r2SCAN+rVV10 predicts that the reaction [C5H9O2]* + MoO2Cl2 → Cl* + [C5H9O2]MoO2Cl* at a full inhibitor layer of pivalic acid (bound by tBuCOOH → C5H9O2* + ½ H2; 3.9 per nm²), less one molecule per cell, on clean TiN(100) (1.78 nm² cell) (remark: an unconfirmed saddle; other bonds change too) has a Bader charge of the reacting Ti atom at the transition state of 1.96 e, a Bader charge of the reacting O atom at the transition state of -1.21 e, a Bader charge of the reacting Mo atom at the transition state of 2.46 e and a Bader charge of the reacting Cl atom at the transition state of -0.69 e.